Simulation summary

We ran DFT-PBEsol on LiAgPb2Cl6 (R3) and found that its strong-absorption edge at α = 10 × 10⁴ cm⁻¹ is 3.429 eV, its reflectance at 589 nm is 15.40 %, its refractive index at a wavelength of 589 nm is 2.292, its extinction coefficient κ (λ = 589 nm) is 0.000, its refractive index at a wavelength of 193 nm is 1.797 and its extinction coefficient κ (λ = 193 nm) is 1.274.

When Sr2ZrTiO6 (P4/mmm) is calculated with DFT-r2SCAN, the strong-absorption edge at α = 10 × 10⁴ cm⁻¹ is 3.579 eV, the reflectance at 589 nm is 15.56 %, the refractive index at a wavelength of 589 nm is 2.303, the extinction coefficient κ (λ = 589 nm) is 0.000, the refractive index at a wavelength of 193 nm is 2.346 and the extinction coefficient κ (λ = 193 nm) is 0.832.

We ran DFT-HSE06 on K6OSe2 (P-3m1) (+3% shear strain between [1-100] and [0001]) and found that its strong-absorption edge at α = 10 × 10⁴ cm⁻¹ is 3.858 eV, its reflectance at 589 nm is 10.16 %, its refractive index at a wavelength of 589 nm is 1.936, its extinction coefficient κ (λ = 589 nm) is 0.000, its refractive index at a wavelength of 193 nm is 1.988 and its extinction coefficient κ (λ = 193 nm) is 1.515.

We ran DFT-PBEsol on K2NiF4-type calcium orthogermanate and found that its strong-absorption edge at α = 10 × 10⁴ cm⁻¹ is 4.734 eV, its reflectance at 589 nm is 12.27 %, its refractive index at a wavelength of 589 nm is 2.078, its extinction coefficient κ (λ = 589 nm) is 0.000, its refractive index at a wavelength of 193 nm is 2.470 and its extinction coefficient κ (λ = 193 nm) is 0.984.

We ran CAM-B3LYP on K2PbSnGeTe4 (Cm) and found that its strong-absorption edge at α = 10 × 10⁴ cm⁻¹ is 4.156 eV, its reflectance at 589 nm is 20.87 %, its refractive index at a wavelength of 589 nm is 2.682, its extinction coefficient κ (λ = 589 nm) is 0.000, its refractive index at a wavelength of 193 nm is 3.400 and its extinction coefficient κ (λ = 193 nm) is 1.890.

We ran DFT-r2SCAN on RbMgBiCl6 (P312) (at 3 GPa) and found that its strong-absorption edge at α = 10 × 10⁴ cm⁻¹ is 4.539 eV, its reflectance at 589 nm is 10.32 %, its refractive index at a wavelength of 589 nm is 1.946, its extinction coefficient κ (λ = 589 nm) is 0.000, its refractive index at a wavelength of 193 nm is 1.344 and its extinction coefficient κ (λ = 193 nm) is 1.256.

When CuF3 (C2/m) is calculated with HSE06+D3(BJ) (remark: doubtful: the result may have an error that comes from the set-up or the analysis), the strong-absorption edge at α = 10 × 10⁴ cm⁻¹ is 4.035 eV, the reflectance at 589 nm is 8.689 %, the refractive index at a wavelength of 589 nm is 1.836, the refractive index at a wavelength of 193 nm is 0.672 and the extinction coefficient κ (λ = 193 nm) is 0.945.

We ran DFT-HSE06 on Sr2AgO2I (R-3m) and found that its strong-absorption edge at α = 10 × 10⁴ cm⁻¹ is 4.083 eV, its reflectance at 589 nm is 11.60 %, its refractive index at a wavelength of 589 nm is 2.033, its extinction coefficient κ (λ = 589 nm) is 0.000, its refractive index at a wavelength of 193 nm is 2.232 and its extinction coefficient κ (λ = 193 nm) is 0.546.

When Li2SrGeSe4 (I-42m) (at 0.5 GPa) is calculated with DFT-r2SCAN, the strong-absorption edge at α = 10 × 10⁴ cm⁻¹ is 3.234 eV, the reflectance at 589 nm is 19.82 %, the refractive index at a wavelength of 589 nm is 2.605, the extinction coefficient κ (λ = 589 nm) is 0.004, the refractive index at a wavelength of 193 nm is 2.029 and the extinction coefficient κ (λ = 193 nm) is 1.860.

When perovskite yttrium scandate (-1% uniaxial strain along [001]) is calculated with DFT-PBEsol, the strong-absorption edge at α = 10 × 10⁴ cm⁻¹ is 4.864 eV, the reflectance at 589 nm is 15.15 %, the refractive index at a wavelength of 589 nm is 2.275, the extinction coefficient κ (λ = 589 nm) is 0.000, the refractive index at a wavelength of 193 nm is 2.570 and the extinction coefficient κ (λ = 193 nm) is 1.250.

We ran DFT-r2SCAN on AgCuIn2S4 (I-42m) (+3.38% shear strain between [001] and [110]) and found that its strong-absorption edge at α = 10 × 10⁴ cm⁻¹ is 1.956 eV, its reflectance at 589 nm is 24.36 %, its refractive index at a wavelength of 589 nm is 2.803, its extinction coefficient κ (λ = 589 nm) is 0.601, its refractive index at a wavelength of 193 nm is 2.304 and its extinction coefficient κ (λ = 193 nm) is 1.696.

We ran DFT-HSE06 on TlIF6 (R-3m) (on the lattice of CsIF6) and found that its strong-absorption edge at α = 10 × 10⁴ cm⁻¹ is 4.968 eV, its reflectance at 589 nm is 6.522 %, its refractive index at a wavelength of 589 nm is 1.686, its extinction coefficient κ (λ = 589 nm) is 0.000, its refractive index at a wavelength of 193 nm is 1.380 and its extinction coefficient κ (λ = 193 nm) is 0.062.

When YGeTaO6 (P312) (-1% biaxial strain in the (0001) plane) is calculated with DFT-r2SCAN, the strong-absorption edge at α = 10 × 10⁴ cm⁻¹ is 4.804 eV, the reflectance at 589 nm is 12.48 %, the refractive index at a wavelength of 589 nm is 2.092, the extinction coefficient κ (λ = 589 nm) is 0.000, the refractive index at a wavelength of 193 nm is 2.067 and the extinction coefficient κ (λ = 193 nm) is 0.752.

We ran DFT-HSE06 on YSc3BN5 (Imm2) and found that its strong-absorption edge at α = 10 × 10⁴ cm⁻¹ is 2.102 eV, its reflectance at 589 nm is 30.95 %, its refractive index at a wavelength of 589 nm is 3.438, its extinction coefficient κ (λ = 589 nm) is 0.472, its refractive index at a wavelength of 193 nm is 2.265 and its extinction coefficient κ (λ = 193 nm) is 1.441.

Measurements on N2 (solid) at ambient pressure find a refractive index of 1.22 (4 K). When nitrogen (C2221) (at 1 GPa) is calculated with M06-SX, the strong-absorption edge at α = 10 × 10⁴ cm⁻¹ is 10.81 eV, the reflectance at 589 nm is 2.773 %, the refractive index at a wavelength of 589 nm is 1.400, the extinction coefficient κ (λ = 589 nm) is 0.000, the refractive index at a wavelength of 193 nm is 1.470 and the extinction coefficient κ (λ = 193 nm) is 0.000.

We ran WC on BaAlCuS3 (Cmcm) and found that its strong-absorption edge at α = 10 × 10⁴ cm⁻¹ is 2.286 eV, its reflectance at 589 nm is 28.61 %, its refractive index at a wavelength of 589 nm is 3.278, its extinction coefficient κ (λ = 589 nm) is 0.256, its refractive index at a wavelength of 193 nm is 2.448 and its extinction coefficient κ (λ = 193 nm) is 2.143.

When In2B2Al3As7 (R3m) is calculated with MVS (remark: doubtful: so small a gap may close between the k-points), the strong-absorption edge at α = 10 × 10⁴ cm⁻¹ is 2.677 eV, the reflectance at 589 nm is 28.44 %, the refractive index at a wavelength of 589 nm is 3.272, the extinction coefficient κ (λ = 589 nm) is 0.200, the refractive index at a wavelength of 193 nm is 1.754 and the extinction coefficient κ (λ = 193 nm) is 2.785.

We ran DFT-r2SCAN on CoSnTe (P21/c) (on the lattice of RhSnTe) and found that its strong-absorption edge at α = 10 × 10⁴ cm⁻¹ is 0.749 eV, its reflectance at 589 nm is 52.56 %, its refractive index at a wavelength of 589 nm is 4.255, its extinction coefficient κ (λ = 589 nm) is 2.875, its refractive index at a wavelength of 193 nm is 0.984 and its extinction coefficient κ (λ = 193 nm) is 2.042.

When Ga4N3P (Cm) is calculated with TASK, the strong-absorption edge at α = 10 × 10⁴ cm⁻¹ is 3.740 eV, the reflectance at 589 nm is 19.37 %, the refractive index at a wavelength of 589 nm is 2.567, the extinction coefficient κ (λ = 589 nm) is 0.109, the refractive index at a wavelength of 193 nm is 2.729 and the extinction coefficient κ (λ = 193 nm) is 1.407.

We ran DFT-PBEsol on MgZnBiSbN4 (Pc) (+2% biaxial strain in the (001) plane) and found that its strong-absorption edge at α = 10 × 10⁴ cm⁻¹ is 1.621 eV, its reflectance at 589 nm is 26.37 %, its refractive index at a wavelength of 589 nm is 2.498, its extinction coefficient κ (λ = 589 nm) is 1.155, its refractive index at a wavelength of 193 nm is 2.039 and its extinction coefficient κ (λ = 193 nm) is 1.633.

We ran DFT-HSE06 on La2S2Te (I4/mmm) and found that its strong-absorption edge at α = 10 × 10⁴ cm⁻¹ is 2.692 eV, its reflectance at 589 nm is 27.19 %, its refractive index at a wavelength of 589 nm is 3.176, its extinction coefficient κ (λ = 589 nm) is 0.095, its refractive index at a wavelength of 193 nm is 1.798 and its extinction coefficient κ (λ = 193 nm) is 1.743.

We ran DFT-HSE06 on Cd3HgS4 (R3m) and found that its strong-absorption edge at α = 10 × 10⁴ cm⁻¹ is 3.033 eV, its reflectance at 589 nm is 19.29 %, its refractive index at a wavelength of 589 nm is 2.514, its extinction coefficient κ (λ = 589 nm) is 0.333, its refractive index at a wavelength of 193 nm is 2.806 and its extinction coefficient κ (λ = 193 nm) is 1.101.

When SiC2N4 (Pn-3m) (+3.6% biaxial strain in the (111) plane) is calculated with DFT-PBEsol, the strong-absorption edge at α = 10 × 10⁴ cm⁻¹ is 4.278 eV, the reflectance at 589 nm is 8.270 %, the refractive index at a wavelength of 589 nm is 1.807, the extinction coefficient κ (λ = 589 nm) is 0.000, the refractive index at a wavelength of 193 nm is 1.225 and the extinction coefficient κ (λ = 193 nm) is 1.155.

When Mg2Hg3Se5 (I-4m2) is calculated with revM06, the strong-absorption edge at α = 10 × 10⁴ cm⁻¹ is 3.151 eV, the reflectance at 589 nm is 18.16 %, the refractive index at a wavelength of 589 nm is 2.485, the extinction coefficient κ (λ = 589 nm) is 0.000, the refractive index at a wavelength of 193 nm is 2.190 and the extinction coefficient κ (λ = 193 nm) is 1.173.